Computed values

crystal  symmetry  case  functional  remark  Cu–Si distance to the 3 nearest Si neighbors [angstrom]  d(Cu–Si) for the 4th nearest Si atom [angstrom]
3C-silicon carbide  F-43m  Cu at the C position, defect charge +2, spin magnetic moment 1 μ_B  DFT (PBEsol)  rough, as its electronic state depends on the k-points  2.20  2.22